crystal & symmetry & case & functional & near-Fermi-level density of states (DOS, window half-width ≈ 0.4 eV) [states/eV per atom] \\
\hline
C11b AlCr2 & I4/mmm & point defect Ag_Cr, site fraction 1/18 & r²SCAN+rVV10 & 0.670 \\